We ran LDA against the same mixture relaxed again on antiperovskite Sc3InN (Pm-3m) (compare: mixture) and found that its LDA energy relative to the mixture of competing phases is -164 meV atom⁻¹.
When antiperovskite K3OBr (compare: mixture) is calculated with LDA against the same mixture relaxed again, the LDA energy relative to the mixture of competing phases is 6 meV atom⁻¹.
When pyrochlore Ir2Ca2O7 (compare: mixture) is calculated with LDA against the same mixture relaxed again, the LDA energy relative to the mixture of competing phases is -30 meV atom⁻¹.
We ran LDA against the same mixture relaxed again on LaMoO4 (C2/c) (compare: mixture) and found that its LDA energy relative to the mixture of competing phases is 53 meV atom⁻¹.
When Ni2TiIn (Fm-3m) (compare: mixture) is calculated with LDA against the same mixture relaxed again, the LDA energy relative to the mixture of competing phases is 23 meV atom⁻¹.
When CeYRh4 (F-43m) (compare: mixture) is calculated with LDA against the same mixture relaxed again, the LDA energy relative to the mixture of competing phases is 16 meV atom⁻¹.
We ran LDA against the same mixture relaxed again on Co2Ge (Pnma) (compare: mixture) and found that its LDA energy relative to the mixture of competing phases is -36 meV atom⁻¹.
When K5Te3 (I4/m) (compare: mixture) is calculated with LDA against the same mixture relaxed again, the LDA energy relative to the mixture of competing phases is -21 meV atom⁻¹.
We ran LDA against the same mixture relaxed again on Ga2GeSe (I-42d) (compare: mixture) and found that its LDA energy relative to the mixture of competing phases is 8 meV atom⁻¹.
We ran LDA against the same mixture relaxed again on Ag2PtMg3 (P-3m1) (compare: mixture) and found that its LDA energy relative to the mixture of competing phases is 4 meV atom⁻¹.